r2SCAN predicts that LiMnF3 (P1) has a maximum magnetic moment on an individual atom of 4.19 μB, a spontaneous magnetization of 0.00 T and a lowest energy among non-FM spin configurations, referenced to FM of -16 meV per magnetic atom.